Calculated properties

| Crystal | Space group | Case | Method | Remark | Result |
|---|---|---|---|---|---|
| Ni-terminated δ-Ni2Si(100) with In substituted for one Ni atom 0.7 Å below the surface | - | b < a < c setting, In relaxes off-site | r²SCAN+rVV10 on rescaled rev-vdW-DF2 geometries | the same calculation in rev-vdW-DF2 missed its lab check on pure metals; reference state: a host atom moved far off its site | seg. energy (ref. like site at depth 3.8 Å, negative favors this site) -2.58 eV |
| Ag in place of one Si atom 3.0 Å below the Co/Si-terminated CoSi(100) surface | - | - | BEEF-vdW on rescaled rev-vdW-DF2 geometries | the same calculation in rev-vdW-DF2 missed its lab check on pure metals | seg. energy (ref. like site at depth 4.4 Å, negative favors this site) -0.04 eV |
| scandium trialuminide | Pm-3m | Ge on Sc's site at the superlattice intrinsic stacking fault on (111), displacement vector 1/3[-1-12] | PBEsol on r²SCAN geometries | not checked against measurements | ΔE_seg (site adjacent to the fault plane, nearest position, negative = segregation favored) -0.392 eV |
| zinc oxide | P63mc | interstitial Li at the prismatic stacking fault on (11-20), R = 1/2[1-101], q = +1 | PBEsol on r²SCAN geometries | not checked against measurements | E_seg at the most favorable fault site, negative for attraction to the fault -0.514 eV |
| ruthenium | P63/mmc | Ag on Ru's site at the I1 stacking fault on (0001) | r2SCAN | not checked against measurements; the reference site may not be converged | ΔE_seg (site adjacent to the fault plane, nearest position, negative = segregation favored) -0.463 eV |
| GaAs | F-43m | N on As's site at the antiphase boundary on (110), after sliding sideways from the ideal structure, charge 0 | r²SCAN (VASP) | not checked against measurements; the reference site may not be converged | ΔE_seg (site adjacent to the fault plane, nearest position, negative = segregation favored) 0.384 eV; E_seg at the most stable site near the fault, negative for binding -0.190 eV |
| indium phosphide | F-43m | Ca on In's site at the intrinsic stacking fault on (111), net charge -1 e | r²SCAN (VASP) | not checked against measurements; uncertain by about 0.005 eV from the potential step across the fault | dopant segregation energy at the site closest to the fault plane, taken from the side of the polar fault with the lower dopant energy, negative values meaning segregation is favored -0.065 eV |
| gallium antimonide | F-43m | Ti on Ga's site at the antiphase boundary on (110), net charge +1 e | r²SCAN (VASP) | not checked against measurements | ΔE_seg (site adjacent to the fault plane, nearest position, negative = segregation favored) 0.406 eV; E_seg at the most stable site near the fault, negative for binding -0.018 eV |
| Au | Fm-3m | Mn on Au's site at the top of the slip by 1/6[11-2] on (111) | r2SCAN | not checked against measurements | ΔE_seg (site adjacent to the fault plane, nearest position, negative = segregation favored) 0.049 eV; E_seg at the most stable site near the fault, negative for binding -0.003 eV; Δγ per 1% of sites (dilute random solution estimate) 1.2 mJ/m² |
| germanium | Fd-3m | Ga on Ge's site at the extrinsic stacking fault on (111), net charge -1 e | PBEsol on rescaled r²SCAN geometries (VASP) | not checked against measurements | ΔE_seg (site adjacent to the fault plane, nearest position, negative = segregation favored) 0.019 eV; E_seg at the most stable site near the fault, negative for binding 0.015 eV |
| aluminum nitride | P63mc | As on N's site at the inversion domain boundary of the type IDB* on (10-10), net charge 0 e | HSE06 on r²SCAN geometries | not checked against measurements | ΔE_seg (site adjacent to the fault plane, nearest position, negative = segregation favored) 0.131 eV; E_seg at the most stable site near the fault, negative for binding -0.037 eV |
| molybdenum | Im-3m | Re on Mo's site at the top of the slip by 1/2[1-11] on (110) | PBEsol on r²SCAN geometries | not checked against measurements | ΔE_seg (site adjacent to the fault plane, nearest position, negative = segregation favored) -0.125 eV |
| substitutional P on one Al site 2.9 Å below the Al-terminated NiAl(100) surface | - | - | r²SCAN+rVV10 on rescaled rev-vdW-DF2 geometries | the same calculation in rev-vdW-DF2 missed its lab check on pure metals; reference state: run without spin, though it may be magnetic | seg. energy (ref. like site at depth 5.7 Å, negative favors this site) 0.16 eV |
| silicon carbide | F-43m | Tl on Si's site at the coherent twin boundary on (111), ortho-twin, in the -1 charge state | r2SCAN | not checked against measurements | dopant segregation energy at the site closest to the fault plane, taken from the side of the polar fault with the lower dopant energy, negative values meaning segregation is favored -0.020 eV |
| BN | F-43m | Ge on N's site at the intrinsic stacking fault on (111), charge -1 | r2SCAN | not checked against measurements | dopant segregation energy at the site closest to the fault plane, taken from the side of the polar fault with the lower dopant energy, negative values meaning segregation is favored -0.247 eV |
| InSb | F-43m | Y on In's site at the intrinsic stacking fault on (111), charge 0 | PBEsol on rescaled r²SCAN geometries (VASP) | not checked against measurements | ΔE_seg (site adjacent to the fault plane, nearest position, negative = segregation favored) -0.118 eV |